Q: What does vdW-DF2 give for rock-salt SnP (Fm-3m)?
A: The mean atomic volume is 25.6 Å3/atom.